Calculated properties

When YTlSTe (R3m) is calculated with LDA (remark: without LO-TO splitting), the maximum zone-center phonon frequency (no LO-TO splitting) is 224 cm⁻¹.

We ran HSE06 on Nb6WAl (Cmmm) (remark: without LO-TO splitting) and found that its maximum zone-center phonon frequency (no LO-TO splitting) is 338 cm⁻¹.

When Mn4GaC (I422) is calculated with GGA-PBEsol (remark: not the ground state; doubtful; without LO-TO splitting), the maximum zone-center phonon frequency (no LO-TO splitting) is 535 cm⁻¹.

We ran GGA-PBEsol on ordered AlP0.5As0.5 (P3m1) (+1.2% biaxial strain in the (0001) plane) (remark: without LO-TO splitting) and found that its maximum zone-center phonon frequency (no LO-TO splitting) is 408 cm⁻¹.

When VPd3Se4 (P-43m) is calculated with r²SCAN (remark: without LO-TO splitting), the maximum zone-center phonon frequency (no LO-TO splitting) is 326 cm⁻¹.

We ran PET-MAD-S 1.6 (machine-learned potential) on AuP2 (P21/c) (remark: without LO-TO splitting) and found that its maximum zone-center phonon frequency (no LO-TO splitting) is 452 cm⁻¹.

We ran HSE06 on VZnGa2 (P4/mmm) (remark: without LO-TO splitting) and found that its maximum zone-center phonon frequency (no LO-TO splitting) is 247 cm⁻¹.

When 3R graphite (carbon) is calculated with optB88-vdW (remark: doubtful: the k-mesh, or the interpolation on it, may be too coarse; without LO-TO splitting), the maximum zone-center phonon frequency (no LO-TO splitting) is 1549 cm⁻¹. As measured, C (diamond, Fd-3m) has a highest zone-centre phonon of 1332 cm⁻¹ (single crystal, T2g, Raman).

When ordered AlP0.8Sb0.2 (R3m) (-0.5% biaxial strain in the (0001) plane) is calculated with r²SCAN (remark: without LO-TO splitting), the maximum zone-center phonon frequency (no LO-TO splitting) is 466 cm⁻¹.

We ran LDA on AgIn2AsS2 (I-4m2) (at 1 GPa) (remark: without LO-TO splitting) and found that its maximum zone-center phonon frequency (no LO-TO splitting) is 305 cm⁻¹.

We ran r²SCAN on Au3TaSSe3 (R3m) (remark: without LO-TO splitting) and found that its maximum zone-center phonon frequency (no LO-TO splitting) is 365 cm⁻¹.

When SbS2 (C2/m) (+0.5% biaxial strain in the (001) plane) is calculated with r²SCAN+D3(BJ) (remark: without LO-TO splitting), the maximum zone-center phonon frequency (no LO-TO splitting) is 482 cm⁻¹.

We ran r²SCAN on TiCrSn2O8 (Immm) (remark: without LO-TO splitting) and found that its maximum zone-center phonon frequency (no LO-TO splitting) is 796 cm⁻¹.

When Ti2Rh (I4/mmm) (+1% biaxial strain in the (100) plane) is calculated with AM05 (remark: without LO-TO splitting), the maximum zone-center phonon frequency (no LO-TO splitting) is 341 cm⁻¹.

When LaFe2Si (R-3m) is calculated with HSE06 (remark: doubtful; without LO-TO splitting), the maximum zone-center phonon frequency (no LO-TO splitting) is 355 cm⁻¹.

When Fr3CsPt2H4 (Amm2) (+3% biaxial strain in the (100) plane, other dimensions held) is calculated with GGA-PBEsol (remark: without LO-TO splitting), the maximum zone-center phonon frequency (no LO-TO splitting) is 1947 cm⁻¹.